{"formula": "15R-SiC", "case": "at 15 gigapascals", "xc": "r2SCAN", "computed band gap E_g [eV]": 2.33, "lab value": "SiC (15R, R3m) at ambient pressure: band gap = 2.99 eV"}